First-principles data

According to rev-vdW-DF2, CH3C(CH)(CH3)NH2 adsorbed on Rh(111) has a shortest C–Rh bond length between adsorbate and surface of 2.04 Å, a shortest N–Rh bond length between adsorbate and surface of 2.12 Å, a d(C–C) in the adsorbate of 1.53 Å and an intra-adsorbate C–N bond length of 1.51 Å.